DFT results

In the lab, unstrained BAs (F-43m) shows a band gap of 1.8 eV (approximate value). At the HSE06@PBE level, w-boron monoarsenide (+1% biaxial strain in the (0001) plane) shows a calculated band gap E$_{g}$ of 1.76 eV.